Calculated properties

With r2SCAN, we obtain for MnTi2Se4 [C2/m, no. 12] a magnetic moment at the Mn site of 4.24 Bohr magnetons and a magnetic moment at the Ti site of -0.65 Bohr magnetons. Calculations on VCuSb [P4/nmm] with r2SCAN with spin–orbit coupling yield a μ_orb of V (spins ∥ c) of -0.023 Bohr magnetons and a V orbital moment for magnetization along the a axis of -0.016 Bohr magnetons. With r2SCAN, we obtain for Y6Au2Zn [Immm, no. 71] a C_abs/V of a small sphere in water (400–700 nm) of 24 μm²/μm³ and a C_abs/V of a small sphere in water (700–1350 nm) of 5.6 μm²/μm³. With r2SCAN+rVV10, we obtain for RbTlB2Br8 [R-3, no. 148] a heat of formation of -0.89 eV/atom.